Simulation summary

Formula & Symmetry & Method & Bulk modulus K [GPa] \\
\hline
CrInCdS$_{4}$ & Imma & r2SCAN & 79 \\